DFT results

According to HSE06 on r²SCAN geometries, an O atom (bonded to 1 Ga and 2 Zn; 3.84 Å from the defect) at interstitial H (charge -1; as a hydroxyl; nearest metals Zn at 2.5 Å, Ga at 2.5 Å, In at 2.6 Å, In at 2.7 Å and Zn at 3.0 Å) in amorphous InGaZnO4 of low density (5.24 g/cm³) (remark: such values missed their lab check; a learned potential made the glass; metals trap two of the electrons, and in HSE06 such forms are almost never as stable as charge +1; includes a lasting rearrangement of the glass) has a ¹⁷O quadrupole coupling constant (C_Q) of 5.16 MHz.